DFT results

hydrogen interstitial in the subsurface region of W(100), 1.2 H atoms/nm², most stable site 2.15 to 4.3 Å deep / RPBE on rescaled rev-vdW-DF2 geometries (remark: the same calculation in rev-vdW-DF2 missed its lab check on pure metals) / energy relative to the adsorbed state H*: 1.75 eV
interstitial H atom just below the stepped (211) surface of rhodium, 1.4 H atoms/nm², most stable site 2.15 to 4.3 Å deep / RPBE on rescaled rev-vdW-DF2 geometries (remark: the same calculation in rev-vdW-DF2 missed its lab check on pure metals) / energy relative to the adsorbed state H*: 0.85 eV
H absorbed interstitially beneath the Al-terminated (110) surface of γ-phase TiAl, indices of the four-atom cell, the most weakly bound atom of an adsorbed layer of 10.2 H atoms/nm² (7 per cell), with the others left on the surface, most stable site 2.15 to 5 Å deep / rev-vdW-DF2 (remark: this method missed its lab check on pure metals) / energy relative to the adsorbed state H*: 0.17 eV
H absorbed interstitially just under the Si-terminated Mo3Si(110) surface, the most weakly bound atom of an adsorbed layer of 10.3 H atoms/nm² (7 per cell), with the others left on the surface, most stable site 2.15 to 4.3 Å deep / BEEF-vdW on rescaled rev-vdW-DF2 geometries (remark: the same calculation in rev-vdW-DF2 missed its lab check on pure metals) / energy relative to the adsorbed state H*: 1.12 eV
hydrogen interstitial in the subsurface region of Ru(10-10), the most weakly bound atom of an adsorbed layer of 10.1 H atoms/nm² (7 per cell), with the others left on the surface, most stable site up to 2.15 Å deep / r2SCAN+rVV10 on rescaled rev-vdW-DF2 geometries (remark: the same calculation in rev-vdW-DF2 missed its lab check on pure metals) / energy relative to the adsorbed state H*: 0.92 eV
hydrogen interstitial in the subsurface region of Mo(111), the most weakly bound atom of an adsorbed layer of 15.5 H atoms/nm² (8 per cell), with the others left on the surface, most stable site up to 2.15 Å deep / BEEF-vdW on rescaled rev-vdW-DF2 geometries (remark: the same calculation in rev-vdW-DF2 missed its lab check on pure metals) / energy relative to the adsorbed state H*: 0.75 eV